Calculated properties

Formula, Space group, System, Functional, Remark, Volume [Å³/atom]
SrMn2Sb2, P-3m1, -1% biaxial strain in the (0001) plane, DFT (PBEsol), not the ground state, 25